tetragonal SnGe2SiSe8 (P-4) ((100)-plane biaxial strain: +1%) was studied in DFT-HSE06, where its lattice constant c equals 9.767 Å, its density equals 4.307 g/cm³, its mean distance to the nearest neighbour equals 2.344 Å, its shortest distance from Ge to its first shell of neighbours equals 2.358 Å, its longest distance from Ge to its first shell of neighbours equals 2.385 Å and its strain normal to the (100) plane equals -0.488 %. rhombohedral Sr3Ca5Ni2S12 (R32) ((11-20)-plane biaxial strain: -1.6%) was studied in DFT-r2SCAN, where its lattice constant c equals 13.28 Å, its density equals 3.371 g/cm³, its mean distance to the nearest neighbour equals 2.537 Å, its shortest distance from Ca to its first shell of neighbours equals 2.724 Å, its longest distance from Ca to its first shell of neighbours equals 3.659 Å and its strain normal to the (11-20) plane equals 1.373 %. Within DFT-PBEsol, tetragonal FeNi4Zn2Sn (P4/mmm) (remark: not the ground state; doubtful) is found to have a lattice constant c of 6.168 Å. Within DFT-r2SCAN, trigonal ZnS (P3m1) ((10-10)-plane biaxial strain: -2%) is found to have a lattice constant c of 30.49 Å, a density of 4.239 g/cm³, a mean distance to the nearest neighbour of 2.308 Å, a shortest distance from S to its first shell of neighbours of 2.303 Å, a longest distance from S to its first shell of neighbours of 2.329 Å and a strain normal to the (10-10) plane of 1.641 %. In experiments on unstrained ZnS (α, hexagonal, P63mc), the density is 3.98 g/cm³.